Formula  Symmetry  Case  Method  Remark  ΔE_sub [eV]
yttrium ruthenium silicide YRuSi  P4/nmm  point defect Ti_Ru, 1 in every 8 substituted  rMS-RPBEl  doubtful: it includes the strain energy of another functional's geometry  1.3